First-principles data

Task: estimate the Boltzmann equation in r²SCAN result for Ce5Ti2O12 [C2/m] (remark: without scattering by electrons or spins; metallic, and in good metals electrons carry most of the heat; the lattice part leaves out scattering by electrons, so may be too high).
Answer: κL anisotropy (max/min) at 300 K from the r²SCAN phonon BTE 1.28, minimum principal component of κph(300 K) from the BTE at the r²SCAN level 4.18 W m-1 K-1 and Tr(κL)/3 (r2SCAN, T = 300 K) 4.75 W m-1 K-1

Q: What does Boltzmann equation in r²SCAN give for Hf3PtN [Cmcm] (remark: without scattering by electrons; metallic, and in good metals electrons carry most of the heat; the lattice part leaves out scattering by electrons, so may be too high)?
A: The κL anisotropy (max/min) at 300 K from the r²SCAN phonon BTE is 1.64, the minimum principal component of κph(300 K) from the BTE at the r²SCAN level is 4.17 W m-1 K-1 and the Tr(κL)/3 (r2SCAN, T = 300 K) is 5.81 W m-1 K-1.

Task: estimate the Boltzmann equation in r²SCAN result for ordered In0.5Al0.5O [R-3m] (remark: without scattering by electrons; metallic, and in good metals electrons carry most of the heat; the lattice part leaves out scattering by electrons, so may be too high).
Answer: κL anisotropy (max/min) at 300 K from the r²SCAN phonon BTE 1.74, minimum principal component of κph(300 K) from the BTE at the r²SCAN level 24.46 W m-1 K-1 and Tr(κL)/3 (r2SCAN, T = 300 K) 36.48 W m-1 K-1

Task: estimate the Boltzmann equation in r²SCAN result for SrRuO4 [I41/a] (remark: without scattering by spins).
Answer: κL anisotropy (max/min) at 300 K from the r²SCAN phonon BTE 1.15, minimum principal component of κph(300 K) from the BTE at the r²SCAN level 1.64 W m-1 K-1 and Tr(κL)/3 (r2SCAN, T = 300 K) 1.81 W m-1 K-1

Q: What does Boltzmann equation in r²SCAN give for Ag3ZrTe4 [P-43m] (remark: without scattering by electrons; metallic, and in good metals electrons carry most of the heat; the lattice part leaves out scattering by electrons, so may be too high)?
A: The κL anisotropy (max/min) at 300 K from the r²SCAN phonon BTE is 1.00, the minimum principal component of κph(300 K) from the BTE at the r²SCAN level is 1.15 W m-1 K-1 and the average lattice thermal conductivity at 300 K from the Boltzmann transport equation with r2SCAN is 1.15 W m-1 K-1.

Q: What does Boltzmann equation in r²SCAN give for Mg3Se2S [Cc]?
A: The κL anisotropy (max/min) at 300 K from the r²SCAN phonon BTE is 1.22, the minimum principal component of κph(300 K) from the BTE at the r²SCAN level is 11.61 W m-1 K-1, the r2SCAN Boltzmann-equation mean phonon linewidth relative to frequency at 300 K is 0.74 % and the Tr(κL)/3 (r2SCAN, T = 300 K) is 12.8 W m-1 K-1.

Task: estimate the Boltzmann equation in r²SCAN result for BiNiO(AsO4) [P-1] (remark: without scattering by spins).
Answer: κL anisotropy (max/min) at 300 K from the r²SCAN phonon BTE 1.39, minimum principal component of κph(300 K) from the BTE at the r²SCAN level 4.04 W m-1 K-1 and Tr(κL)/3 (r2SCAN, T = 300 K) 4.88 W m-1 K-1

Q: What does Boltzmann equation in r²SCAN give for SnVO4 [Cmmm] (remark: without scattering by spins)?
A: The κL anisotropy (max/min) at 300 K from the r²SCAN phonon BTE is 1.88, the minimum principal component of κph(300 K) from the BTE at the r²SCAN level is 12.56 W m-1 K-1 and the Tr(κL)/3 (r2SCAN, T = 300 K) is 18.36 W m-1 K-1.

Task: estimate the Boltzmann equation in r²SCAN+rVV10 result for K2MnSe2 [Ibam] (remark: without scattering by spins).
Answer: κL anisotropy (max/min) at 300 K from the r²SCAN phonon BTE 2.48, minimum principal component of κph(300 K) from the BTE at the r²SCAN level 0.80 W m-1 K-1 and mean phonon thermal conductivity κph at 300 K calculated using r2SCAN with van der Waals corrections 1.35 W m-1 K-1

Q: What does Boltzmann equation in r²SCAN give for SrCa5O6 [C2/m]?
A: The κL anisotropy (max/min) at 300 K from the r²SCAN phonon BTE is 1.16, the minimum principal component of κph(300 K) from the BTE at the r²SCAN level is 8.25 W m-1 K-1, the mean relative phonon linewidth at 300 K (r2SCAN) is 1.9 % and the Tr(κL)/3 (r2SCAN, T = 300 K) is 8.9 W m-1 K-1.

Q: What does Boltzmann equation in r²SCAN give for Sc4Te5Se [C2/m] (remark: without scattering by electrons)?
A: The κL anisotropy (max/min) at 300 K from the r²SCAN phonon BTE is 2.45, the minimum principal component of κph(300 K) from the BTE at the r²SCAN level is 1.39 W m-1 K-1 and the Tr(κL)/3 (r2SCAN, T = 300 K) is 2.27 W m-1 K-1.

Task: estimate the Boltzmann equation in r²SCAN+rVV10 result for ZnMnGa4Se8 [P-4] (remark: without scattering by spins).
Answer: κL anisotropy (max/min) at 300 K from the r²SCAN phonon BTE 1.29, minimum principal component of κph(300 K) from the BTE at the r²SCAN level 5.99 W m-1 K-1 and mean phonon thermal conductivity κph at 300 K calculated using r2SCAN with van der Waals corrections 6.57 W m-1 K-1

Task: estimate the Boltzmann equation in r²SCAN+rVV10 result for ikunolite (Bi4S3) (remark: without scattering by electrons; metallic, and in good metals electrons carry most of the heat; the lattice part leaves out scattering by electrons, so may be too high).
Answer: κL anisotropy (max/min) at 300 K from the r²SCAN phonon BTE 3.97, vdW-corrected r2SCAN phonon thermal conductivity κph in the direction of poorest heat conduction at 300 K 0.53 W m-1 K-1 and average lattice thermal conductivity at 300 K from the Boltzmann transport equation with r2SCAN 1.58 W m-1 K-1

Q: What does Boltzmann equation in r²SCAN+rVV10 give for BaLaSmCuO5 [Cmmm] (remark: without scattering by spins)?
A: The κL anisotropy (max/min) at 300 K from the r²SCAN phonon BTE is 1.25, the minimum principal component of κph(300 K) from the BTE at the r²SCAN level is 3.22 W m-1 K-1 and the average lattice thermal conductivity at 300 K from the Boltzmann transport equation with r2SCAN is 3.58 W m-1 K-1.

Task: estimate the Boltzmann equation in r²SCAN result for EuF2 [Fm-3m] (remark: without scattering by electrons or spins).
Answer: κL anisotropy (max/min) at 300 K from the r²SCAN phonon BTE 1.00, minimum principal component of κph(300 K) from the BTE at the r²SCAN level 6.11 W m-1 K-1 and Tr(κL)/3 (r2SCAN, T = 300 K) 6.11 W m-1 K-1

Q: What does Boltzmann equation in r²SCAN give for CuIn2AsS2 [I-4m2] (remark: without scattering by electrons)?
A: The κL anisotropy (max/min) at 300 K from the r²SCAN phonon BTE is 1.39, the minimum principal component of κph(300 K) from the BTE at the r²SCAN level is 4.92 W m-1 K-1 and the Tr(κL)/3 (r2SCAN, T = 300 K) is 6.2 W m-1 K-1.